First-principles data

1. monoclinic ZrO2 (P21/c), clamped to the polar phase's (011) plane at -3% biaxial strain, in its own lowest orientation: LDA (remark: not checked against measurements) shortest pseudocubic lattice parameter 5.057 Å, intermediate pseudocubic lattice constant 5.136 Å, largest pseudocubic lattice parameter 5.350 Å
2. amorphous MoO3 surface bearing 4.1 OH groups per square nanometer, a model of the native oxide on Mo metal, butanal adsorbed, 1.46 nm² cell, gas at 10 Pa: transition-state theory on optB88-vdW//r²SCAN+rVV10 (remark: not checked against measurements; one patch of a glass that a learned potential made) log10 θ_mol,eq (fractional, non-reactive) at 250 °C -3.2